Calculated properties

With r2SCAN+rVV10, we obtain for La2SnSe4 (C2/m) an average partial charge on lanthanum by Bader partitioning of 1.84 e, an average partial charge on tin by Bader partitioning of 0.98 e and an average partial charge on selenium by Bader partitioning of -1.17 e. Calculations on Sr3ZrSi2O9 (P2_1/c) with r²SCAN yield a Zr 4d electron count per atom (filled states) of 1.8, an occupied Zr 4d band centre relative to the VBM of -2.47 eV, a Si 3p electron count per atom (filled states) of 0.9, an occupied Si 3p band centre relative to the VBM of -3.68 eV, an O 2p electron count per atom (filled states) of 5.2 and an occupied O 2p band centre relative to the VBM of -1.91 eV. With r²SCAN, we obtain for TaPt3Al2 (P4/mmm) an imaginary dielectric function ε_2 (interband only) at 0.5 eV of 44, an imaginary dielectric function ε_2 (interband only) at 0.75 eV of 41, an imaginary dielectric function ε_2 (interband only) at 1 eV of 32, an imaginary dielectric function ε_2 (interband only) at 1.25 eV of 26, an imaginary dielectric function ε_2 (interband only) at 1.5 eV of 23 and an imaginary dielectric function ε_2 (interband only) at 2 eV of 14. Calculations on CaAl3AmO7 (P2_1) with r²SCAN yield a mean Bader basin volume V_Bader of Ca of 12.7 Å³, a mean Bader basin volume V_Bader of Al of 3.5 Å³, a mean Bader basin volume V_Bader of Am of 17.8 Å³ and a mean Bader basin volume V_Bader of O of 16.1 Å³.